α-PbO2-type magnesium fluoride(0 1 0) surface, 5.6 Å slab
functional: HSE
surface formation energy: 0.7 J/m²